free-standing 2H-WSe2 monolayer with W replacing one Se atom and a neighbouring Se atom missing from the same plane by dielectric-dependent range-separated hybrid r2SCAN => thermodynamically stable charge state with the Fermi level at mid-gap 0.00 e, highest stable charge state 1 e, lower end of the range of stable charges -1 e